First-principles data

NiAs-type PdTe | DFT (PBEsol) | elastic stiffness constant C13 86.08 GPa | elastic stiffness constant C33 174.2 GPa | elastic stiffness constant C44 21.27 GPa | Poisson's ratio (Hill) 0.405 | longitudinal wave velocity of the polycrystalline aggregate 4.011 km s⁻¹ | polycrystalline transverse sound velocity 1.603 km s⁻¹
orthorhombic Zr2HfRh3 [Immm] | PET-OMat-S (machine-learned potential) | volume per atom 18 A^3/atom
trigonal ZnGeIn2O5 [P3m1] | rev-vdW-DF2 | formation energy -1.3 eV per atom
orthorhombic HfZr3SiC2 [Cmcm] | MACE-MPA-0 (machine-learned potential) | formation energy -0.8 eV per atom
orthorhombic Ru6Ga5P [Immm] | HSE06 hybrid DFT | calculated E_gap 0.0 eV
InCuFe2S4 [I-42m], +0.75% biaxial strain in the (001) plane | DFT (PBEsol) | magnetic moment 0.0 Bohr magnetons per atom
trigonal Li2TeCl6 [P-31c] | HSE06+D3(BJ) (remark: doubtful: it includes the strain energy of another functional's geometry) | formation energy -1.3 eV per atom
monoclinic AuSi4Sb2 [C2/m], biaxially strained by -2% in the (001) plane | HISS | near-Fermi-level density of states (DOS, window half-width ≈ 0.2 eV) 0.201 states/eV per atom | total energy per atom referenced to zero strain 9.510 meV per atom | mean in-plane stress σ_∥ (positive = tensile) -3.737 GPa
trigonal ZrTaGeSn [P3m1] | DFT (PBEsol) | near-Fermi-level density of states (DOS, window half-width ≈ 0.4 eV) 0.518 states/eV per atom
orthorhombic Ge2SiC2 [Ima2] | DFT (PBEsol) | formation energy 0.6 eV per atom
monoclinic NiGe2F6 [C2/m] | LDA+U | hole effective mass m_h* harmonically averaged over directions 1.557 m0 | largest on-site spin moment 1.775 Bohr magnetons
monoclinic Cd5MgS5Se [Cm] | PET-OMat-S+D3(BJ) (machine-learned potential) | G_H 15.91 GPa | VRH Young's modulus 43.67 GPa | Poisson's ratio (Hill) 0.372 | longitudinal wave velocity of the polycrystalline aggregate 4.156 km s⁻¹ | polycrystalline transverse sound velocity 1.876 km s⁻¹ | Debye temperature from elastic constants 214.6 K
orthorhombic Ag3Cu3Sn2 [Pmmm] | PET-OMat-S (machine-learned potential) | formation energy 0.1 eV per atom
2H delafossite YCuO2, biaxially strained by -4.5% in the (0001) plane | HSE06 hybrid DFT (remark: doubtful: two programs disagree under PBEsol) | optical extinction coefficient at a wavelength of 193 nm 0.701
orthorhombic Nb2Ni [Fmmm] | TM | calculated E_gap 0.0 eV
monoclinic C6H2Cl2O4 [P2_1/c], at 3 gigapascals | rVV10 | minimum optical phonon frequency ω_min at the Γ point (imaginary modes negative) 83.23 cm^-1
trigonal Sr3MgFe2O9 [P-3m1] | PBEsol+U | largest on-site spin moment 3.101 Bohr magnetons
orthorhombic Ca2SrCuO4 [Cmmm], at the lattice parameters of Ca2CdCuO4 | DFT (PBEsol) | reflectivity at 589 nm 8.244 % | refractive index at 589 nm 1.798 | optical extinction coefficient at a wavelength of 589 nm 0.093 | refractive index at 193 nm 2.320 | optical extinction coefficient at a wavelength of 193 nm 0.971
trigonal NaInTiF6 [P312] | DD-r2SCANH | calculated lowest direct bandgap 5.053 eV
trigonal GaAl3B2N6 [P3m1] | DFT-LDA | calculated lowest direct bandgap 3.759 eV
MgZr3As [Pm-3m] | r2SCAN meta-GGA | incompressibility 91 GPa
trigonal Cd2TeCl2 [P-3m1] | HSE06+D3(BJ) | calculated E_gap 0.7 eV
orthorhombic InAl3PAs3 [Pmm2], uniaxial strain ε = -0.8% along [001] | GFN1-xTB (tight binding) | total energy per atom referenced to zero strain 0.164 meV per atom | uniaxial tensile stress (negative in compression) -0.278 GPa
cubic Ba2ScAuO6 [Fm-3m] | DFT (PBEsol) | formation energy -2.2 eV per atom